{"formula": "amorphous SiO2 with 4.1 Si-CH3 per nm²", "case": "C atom (in a molecule with no bond to the surface; bonded to 3 H and N; one of 6 alike) of intact adsorbed HfCp(NMe2)3, coverage 0.69 per nm²", "xc": "r2SCAN ΔSCF on r2SCAN+rVV10 geometries", "remark": "not checked against measurements; one small patch, and a learned potential made the glass", "core-level C 1s binding-energy shift (relative to C bonded to 3 H and N in gaseous HfCp(NMe2)3) [eV]": -1.02, "initial-state part of the C 1s shift (relative to C bonded to 3 H and N in gaseous HfCp(NMe2)3) [eV]": -0.29, "final-state (screening) part of the C 1s shift (relative to C bonded to 3 H and N in gaseous HfCp(NMe2)3) [eV]": -0.73}